First-principles data

With r²SCAN+rVV10, we obtain for amorphous germanium-antimony-tellurium (30 at.% Ge, 38 at.% Sb and 32 at.% Te) (remark: a learned potential made the glass) a gravimetric density of 5.821 g cm⁻³, a tensile modulus of 34.3 GPa, a mean coordination number of 3.10, a mean bond distance of 2.753 Å and a formation energy relative to the pure elements of 0.0883 eV per atom.
Calculations on amorphous germanium-antimony-selenium (29 at.% Ge, 33 at.% Sb and 38 at.% Se) with r²SCAN+rVV10 (remark: a learned potential made the glass) yield a gravimetric density of 5.299 g cm⁻³, a tensile modulus of 32.0 GPa, a mean coordination number of 2.97, a mean bond distance of 2.612 Å and a formation energy relative to the pure elements of -0.0524 eV per atom.